Computed values

NiAs-type AuSn by PET-OMAD-S (machine-learned potential) → arithmetic mean of the Voigt and Reuss shear moduli 25.73 GPa, VRH-averaged elastic modulus E 70.10 GPa, elastic stiffness constant C11 110.7 GPa, elastic stiffness constant C12 69.95 GPa, elastic stiffness constant C13 63.19 GPa, elastic stiffness constant C33 152.7 GPa; vs experiment: Young's modulus 71 GPa (δ, bulk specimen, resonance)
TiNbW2C3 (P2/m), superlattice, 2/2 stacking by PET-MAD-S 1.6 (machine-learned potential) → arithmetic mean of the Voigt and Reuss shear moduli 125.1 GPa, VRH-averaged elastic modulus E 324.1 GPa, Poisson's ratio (Hill) 0.296, longitudinal wave speed c_L in a polycrystal 6.212 km/s, aggregate shear-wave velocity V_S 3.344 km/s, Debye characteristic temperature from elastic data 491.7 K
Cu4NiAg (Amm2) by EAM (force field) → arithmetic mean of the Voigt and Reuss shear moduli 24.44 GPa, VRH-averaged elastic modulus E 68.31 GPa, highest phonon frequency at q = 0 for the cell used in the calculation 247.5 1/cm, Poisson's ratio (Hill) 0.398, longitudinal wave speed c_L in a polycrystal 3.980 km/s, aggregate shear-wave velocity V_S 1.641 km/s
SrCaVO3 (P2/c), 2 + 2 superlattice by MACE-MPA-0 (machine-learned potential) (remark: not the ground state) → arithmetic mean of the Voigt and Reuss shear moduli 76.79 GPa, VRH-averaged elastic modulus E 189.3 GPa, Poisson's ratio (Hill) 0.233, longitudinal wave speed c_L in a polycrystal 6.959 km/s, aggregate shear-wave velocity V_S 4.106 km/s, Debye characteristic temperature from elastic data 565.1 K
ZnHg2TeSe2 (Cmc21) by MACE-MPA-0 (machine-learned potential) → arithmetic mean of the Voigt and Reuss shear moduli 14.93 GPa, VRH-averaged elastic modulus E 40.01 GPa, highest phonon frequency at q = 0 for the cell used in the calculation 184.3 1/cm, Poisson's ratio (Hill) 0.340, longitudinal wave speed c_L in a polycrystal 2.989 km/s, aggregate shear-wave velocity V_S 1.473 km/s
Sr4CaCdN2Bi2 (P4/mmm), superlattice, 1/1 stacking by PET-MAD-S 1.6 (machine-learned potential) → arithmetic mean of the Voigt and Reuss shear moduli 37.74 GPa, VRH-averaged elastic modulus E 90.28 GPa, elastic stiffness constant C11 98.45 GPa, elastic stiffness constant C12 14.41 GPa, elastic stiffness constant C13 29.39 GPa, elastic stiffness constant C33 104.4 GPa
Co4Pt2Cu3Ni3 (Pmm2), superlattice, 1/1 stacking by EAM (force field) → arithmetic mean of the Voigt and Reuss shear moduli 60.85 GPa, VRH-averaged elastic modulus E 163.8 GPa, Poisson's ratio (Hill) 0.346, longitudinal wave speed c_L in a polycrystal 4.658 km/s, aggregate shear-wave velocity V_S 2.261 km/s, Debye characteristic temperature from elastic data 334.7 K
Bi2Se2ICl (P3m1), superlattice, 2/2 stacking by PET-OMat-S+D3(BJ) (machine-learned potential) → arithmetic mean of the Voigt and Reuss shear moduli 12.30 GPa, VRH-averaged elastic modulus E 31.40 GPa, Poisson's ratio (Hill) 0.276